Simulation summary

Within HSE06-D3(BJ)//r²SCAN+rVV10, the etch step (*Si)2(*SiCl)Si• + COF2(g) → (*Si)2(*SiCl)SiF + COF(g) (the dangling bond taking F from COF2) on Cl-terminated Si(100)-(2×1) (one Cl per dimer atom) (supercell cross-section 1.18 nm²) (remark: not checked against measurements) is found to have a ΔE (separated reactants → separated products) of -0.28 eV, an E(adsorbed products) − E(separated reactants) of -0.43 eV and an energy required to desorb the volatile reaction product of 0.15 eV.
Within r²SCAN+rVV10, the reaction Si-H + H2 → Si-H + H2 of one molecule with one Si-H bond in amorphous hydrogenated silicon carbonitride (a-SiCN:H) containing 39 at.% hydrogen (Si$_{36}$N$_{22}$C$_{28}$H$_{54}$ model) (lowest located in a site search for this bond type) (remark: this method missed its lab check on reaction energies; the glass is a bond-switching model; an exchange, so it measures only a rearrangement of the glass) is found to have a reaction energy (relative to the gas-phase molecule and pristine glass, by-product in the gas phase, negative if exothermic) of -0.41 eV.
the MoO(C$_{2}$H$_{5}$)Cl$_{3}$* fragmentation step giving MoOCl$_{3}$* + C$_{2}$H$_{5}$* on an Mo(110) slab was studied in r²SCAN+rVV10//rev-vdW-DF2 (remark: this method puts whole depositions too far uphill), where its surface reaction energy ΔE, each adsorbate in its own cell equals -1.38 eV.
the reaction Al(iPr-amd)(C2H5)2* → Al(C2H5)2* + iPr-amd* on Al/Ni-terminated NiAl(110) (iPr-amd: N,N'-diisopropylacetamidinate) was studied in optB88-vdW//rev-vdW-DF2 (remark: this method puts whole depositions too far uphill), where its surface reaction energy ΔE, each adsorbate in its own cell equals -0.13 eV.